Calculated properties

v2-sregTM predicts that the beryllium zinc mercury sulfide Be2ZnHgS4 [Pm, No. 6] has an effective mass of electrons of 0.30 mₑ.

PET-MAD-S 1.6 (machine-learned potential) gives Rb4NaAgLi2Te4 [I-42m, No. 121] a G_VRH of 10.82 GPa, a Hill-averaged Young's modulus of 27.61 GPa, a highest Γ-point phonon frequency of the simulation cell of 261.0 1/cm, a Rb2NaLiTe2–Rb2AgLiTe2 mixing energy (P-4m2 endmembers as reference) of 3.424 meV/atom, an isotropic Poisson ratio (VRH) of 0.276 and a longitudinal sound velocity v_l (polycrystalline) of 2.918 km/s.

hybrid DFT (HSE06) gives Cu_Al⁰ in Mo5CuAl2 intermetallic [P-4m2, No. 115] (supercell of 32 atoms) a D(E) averaged from about 0.4 eV below to about 0.4 eV above E_F of 0.431 states/eV per atom.

r2SCAN+rVV10 predicts that Sb_Se (site 6 of 6) in hafnium zirconium platinum selenide HfZrPtSe6 [P3m1, No. 156] (1 out of 24) has a computed gap between the highest occupied and lowest unoccupied levels of 0.000 eV.